r²SCAN gives monoclinic Sn3InNaGe2 [C2, #5] a bulk modulus B0 of 43 GPa.

r²SCAN predicts that hexagonal GaRa3N3 [P63/m, #176] has a bulk modulus B0 of 32 GPa.

r2SCAN+rVV10 predicts that Cu2WS4 [P-42c] has a bulk modulus B0 of 32 GPa.

r²SCAN gives orthorhombic Cs4SeCl2 [Cmmm, #65] a bulk modulus B0 of 7 GPa.

r2SCAN+U predicts that rhombohedral NiGeB2O6 [R-3, #148] has a bulk modulus B0 of 193 GPa.

r²SCAN gives monoclinic Zr3Ca2O8 [C2/m, #12] a bulk modulus B0 of 122 GPa.

r²SCAN predicts that orthorhombic NiTi2B2 [Cmmm, #65] has a bulk modulus B0 of 214 GPa.

r2SCAN+rVV10 predicts that hexagonal CdTe [P6422, #181] has a bulk modulus B0 of 48 GPa. In the lab, CdTe (zincblende, F-43m) shows a bulk modulus of 42.5 GPa (ultrasonic).